Computed values

Compound; Space group; System; Method; Remark; Result
HfSiO4; I41/amd; P on Si's site next to P on Si's site, charge 0, atom: P with 3 O at 1.57 to 1.59 Å and 1 Si at 2.31 Å, part of the defect; r2SCAN ΔSCF; such values missed their lab check, which had only other elements; "P 2p XPS chemical shift vs. P on the Si site (q = +1) -2.52 eV; P 2p BE shift due to initial-state effects, relative to the P-on-Si defect at q = +1 -2.19 eV; final-state relaxation contribution to the P 2p BE shift (reference: P on the Si sublattice at charge +1) -0.33 eV"
cubic InP; F4̄3m; Cu_In, charge -2, atom: P with 1 Cu at 2.30 Å and 3 In at 2.53 to 2.54 Å, 2.3 Å from the defect; PBEsol ΔSCF on r2SCAN geometries; "such values missed their lab check, which had only other elements; one k-point can split like atoms by about 0.3 eV"; P 2p core-level shift (CLS) referenced to the ideal bulk crystal -0.66 eV